At the PBE+U+D3 level, a (112̄0)-oriented surface of LaCuOS (lanthanum copper oxysulfide) in P6̄m2 (6.0 Å film) shows an ionisation energy of 3.87 eV.

According to PBE, a sheet of GeCrTe3 has a CBM depth below vacuum of 4.60 eV.

At the r²SCAN level, Pd_Ag in Al₅Ag in C2/m (1 in 6) shows a length of lattice vector a of 14.60 Å, a lattice constant b of 2.896 Å, a lattice parameter c of 4.791 Å, a ⟨d⟩ from the doped site to its 12 NNs of 2.800 Å and a relative change in mean atomic volume of -0.868 %.

According to PET-OMat-S (machine-learned potential), SnCoTh in P6̄2m has a c44 of 60.20 GPa, a ν_VRH of 0.306, a polycrystalline P-wave velocity of 4.023 km/s, a polycrystalline transverse sound velocity of 2.128 km/s and a θD from elastic constants of 255.7 K.

At the revPBE level, V_Mg⁰ in ZnMgO₂ in P4̄m2 (32-atom cell, from the pure elements) (remark: doubtful: it includes the strain energy of another functional's geometry) shows an E_f of 8.18 eV.

At the WC level, Cd₂MgS₃ in Pmn2₁ shows a calculated lowest direct band-gap energy E_dir of 1.573 eV.

According to LDA, a neutral P vacancy (site 2 of 2) in In2NP in R3m (32-atom cell) (remark: doubtful) has a total spin moment per cell of 0.000 μB and a largest single-site spin moment (m_max) of 0.000 μB.

At the PBE level, AlGaCu₂O₄ in P3̄m1 shows a conduction-band effective mass of 0.55 m₀.